First-principles data

Task: estimate the RPBE on rescaled r2SCAN geometries result for Va$_{Ni}^{0}$ in orthorhombic Ni$_2$Si (dinickel silicide) (Pnma) (the lowest of the inequivalent Ni sites, removed Ni referred to the pure element) (remark: not checked against measurements).
Answer: defect formation energy 1.16 eV

Q: What does r2SCAN+rVV10 on rescaled r2SCAN geometries give for a neutral Ru vacancy in Ru (P63/mmc) (remark: not checked against measurements)?
A: The defect formation energy is 2.97 eV.

Q: What does r2SCAN+rVV10 on rescaled r2SCAN geometries give for Va$_{Co}^{0}$ in cubic CoAl (cobalt aluminide) (Pm$\bar{3}$m) (removed Co referred to the pure element) (remark: not checked against measurements; run without spin, though r2SCAN would give the crystal moments)?
A: The defect formation energy is 1.07 eV.

Task: estimate the PBEsol on rescaled r2SCAN geometries result for a neutral V vacancy in V2N (P-31m) (removed V referred to the pure element) (remark: not checked against measurements).
Answer: defect formation energy 2.99 eV

Q: What does PBEsol on rescaled r2SCAN geometries give for Va$_{Ti}^{0}$ in hexagonal titanium aluminum carbide (Ti$_2$AlC) (P6$_3$/mmc) (reconstructed, with one Al atom moved from its own site to a site of Ti, removed Ti referred to the pure element) (remark: not checked against measurements)?
A: The defect formation energy is 4.50 eV.

Task: estimate the RPBE on rescaled r2SCAN geometries result for Va$_{Ni}^{0}$ in orthorhombic NiSi (nickel monosilicide) (Pnma) (removed Ni referred to the pure element) (remark: not checked against measurements).
Answer: defect formation energy 1.93 eV

Task: estimate the r2SCAN result for Va$_{Al}^{0}$ in cubic Al (aluminum) (Fm$\bar{3}$m) (remark: not checked against measurements).
Answer: defect formation energy 0.78 eV
When Al (fcc, Fm-3m) is measured, the vacancy formation energy is 0.66 eV (quenching).

Q: What does r2SCAN+rVV10 on rescaled r2SCAN geometries give for Va$_{B}^{0}$ in hexagonal TaB$_2$ (tantalum diboride) (P6/mmm) (removed B referred to the pure element) (remark: not checked against measurements; the real crystal is probably full of vacancies, unlike this ideal one)?
A: The defect formation energy is -0.57 eV.

Q: What does RPBE on rescaled r2SCAN geometries give for a neutral Al vacancy in Ni3Al (Pm-3m) (removed Al referred to the pure element) (remark: not checked against measurements; run without spin, though r2SCAN would give the crystal moments)?
A: The defect formation energy is 3.52 eV.

Task: estimate the PBEsol on rescaled r2SCAN geometries result for a neutral Ir vacancy in Ir (Fm-3m) (remark: not checked against measurements).
Answer: defect formation energy 1.82 eV

Task: estimate the r2SCAN+rVV10 on rescaled r2SCAN geometries result for Va$_{Ti}^{0}$ in tetragonal Ti$_2$N (dititanium nitride) (P4$_2$/mnm) (removed Ti referred to the pure element) (remark: not checked against measurements).
Answer: defect formation energy 3.98 eV

Task: estimate the r2SCAN result for a neutral Al vacancy in Ni2Al3 (P-3m1) (the lowest of the inequivalent Al sites, removed Al referred to the pure element) (remark: not checked against measurements).
Answer: defect formation energy 3.21 eV

Task: estimate the PBEsol on rescaled r2SCAN geometries result for Va$_{Hf}^{0}$ in cubic HfN (hafnium nitride) (Fm$\bar{3}$m) (removed Hf referred to the pure element) (remark: not checked against measurements).
Answer: defect formation energy 2.17 eV

Task: estimate the r2SCAN result for a neutral C vacancy in TiC (Fm-3m) (removed C referred to the pure element) (remark: not checked against measurements).
Answer: defect formation energy 0.85 eV

Task: estimate the r2SCAN+rVV10 on rescaled r2SCAN geometries result for Va$_{N}^{0}$ in cubic TiN (titanium nitride) (Fm$\bar{3}$m) (removed N referred to the pure element) (remark: not checked against measurements).
Answer: defect formation energy 3.25 eV

Task: estimate the r2SCAN+rVV10 on rescaled r2SCAN geometries result for Va$_{Al}^{0}$ in tetragonal TiAl$_3$ (titanium trialuminide) (I4/mmm) (the lowest of the inequivalent Al sites, removed Al referred to the pure element) (remark: not checked against measurements).
Answer: defect formation energy 2.61 eV

Task: estimate the r2SCAN result for Va$_{Nb}^{0}$ in cubic NbC (niobium carbide) (Fm$\bar{3}$m) (removed Nb referred to the pure element) (remark: not checked against measurements; the defect's cell may have distorted, which slightly raises its energy).
Answer: defect formation energy 4.51 eV

Task: estimate the PBEsol on rescaled r2SCAN geometries result for Va$_{Nb}^{0}$ in tetragonal NbAl$_3$ (niobium trialuminide) (I4/mmm) (removed Nb referred to the pure element) (remark: not checked against measurements).
Answer: defect formation energy 2.49 eV

Task: estimate the r2SCAN result for Va$_{Sc}^{0}$ in cubic ScAl intermetallic (Pm$\bar{3}$m) (removed Sc referred to the pure element) (remark: not checked against measurements).
Answer: defect formation energy 1.27 eV

Q: What does r2SCAN+rVV10 on rescaled r2SCAN geometries give for Va$_{Ru}^{0}$ in cubic RuTi intermetallic (Pm$\bar{3}$m) (removed Ru referred to the pure element) (remark: not checked against measurements)?
A: The defect formation energy is 2.99 eV.

Q: What does PBEsol on rescaled r2SCAN geometries give for Va$_{Al}^{0}$ in cubic AuAl$_2$ (purple plague) (Fm$\bar{3}$m) (removed Al referred to the pure element) (remark: not checked against measurements)?
A: The defect formation energy is 1.94 eV.

Q: What does PBEsol on rescaled r2SCAN geometries give for a neutral Zr vacancy in Zr (P63/mmc) (remark: not checked against measurements)?
A: The defect formation energy is 2.18 eV.
As measured, Zr (β (bcc), Im-3m) has a vacancy formation energy of 1.75 eV.

Task: estimate the PBEsol on rescaled r2SCAN geometries result for Va$_{Ti}^{0}$ in orthorhombic TiSi$_2$ (titanium disilicide) (Cmcm) (removed Ti referred to the pure element) (remark: not checked against measurements).
Answer: defect formation energy 2.92 eV

Task: estimate the RPBE on rescaled r2SCAN geometries result for Va$_{N}^{0}$ in tetragonal Ti$_2$CN (I4$_1$/amd) (removed N referred to the pure element) (remark: not checked against measurements).
Answer: defect formation energy 2.01 eV